compound & symmetry & functional & result \\
\hline
RbKGa$_{3}$ & I4/mmm & r²SCAN & calculated energy band gap 0.4 eV \\
Fe2P-type CoNiP & - & r²SCAN & shear modulus μ 98 GPa; Young's modulus E 258 GPa \\
Li$_{5}$GeN$_{3}$ & Imm2 & evGW0 from PBE & minimum vertical QP gap in eigenvalue-only self-consistent GW with fixed W (evGW0) 3.64 eV \\
Ti$_{5}$ZnIn$_{3}$ & P6$_{3}$/mcm & GGA-PBE & ΔE$_{f}$ -0.1 eV per atom \\
KNaPbBr$_{4}$ & Imma & r²SCAN & ΔE$_{f}$ -1.5 eV per atom \\
Cs$_{2}$TcBr$_{5}$ & P4/mmm & r2SCAN+rVV10 & ρ 4.16 g/cm3; formation energy ΔE$_{cp}$ relative to the most competing phases 93 meV atom⁻¹; energy of cohesion 3.27 eV per atom \\
InIrS$_{3}$ & Pna2$_{1}$ & HSE & calculated smallest direct gap 1.67 eV \\
CsInTe$_{3}$ & P2$_{1}$/c & r2SCAN+rVV10 & ρ 5.01 g/cm3; formation energy ΔE$_{cp}$ relative to the most competing phases 30 meV atom⁻¹; energy of cohesion 2.89 eV per atom \\